First-principles data

Crystal  Symmetry  Functional  Remark  Ratio of bulk modulus to shear modulus  Longitudinal acoustic velocity [km/s]  Speed of sound (transverse waves) [km/s]  Mean acoustic wave velocity [km/s]  T_D [K]  Minimal lattice thermal conductivity (k_min) [W m-1 K-1]
cobalt distannide  Fm-3m  r2SCAN meta-GGA  metallic, and in good metals electrons carry most of the heat  2.39  4.37  2.26  2.53  281  0.69
Ba2NiCuN  P4/mmm  r2SCAN meta-GGA  metallic, and in good metals electrons carry most of the heat  2.04  4.02  2.19  2.44  255  0.58
Cu2AlGeTe4  I-42m  r2SCAN+rVV10  metallic, and in good metals electrons carry most of the heat  3.39  3.68  1.69  1.91  187  0.43
ScZrIr  Pnma  r2SCAN meta-GGA  metallic, and in good metals electrons carry most of the heat  3.43  4.33  1.98  2.23  244  0.62